First-principles data

crystal & space group & system & method & remark & C$_{Q}$(¹²¹Sb) [MHz] & Voronoi spin population of the atom [electrons] \\
\hline
wurtzite AlN & P63mc & Sb on N's site, charge +3, spin 3/2, about C3v symmetry, nucleus: Sb with 4 Al at 2.54 to 2.55 Å, part of the defect and with the most spin & r2SCAN on HSE06 geometries & the ground state is unsure & 75.7 & 1.279 \\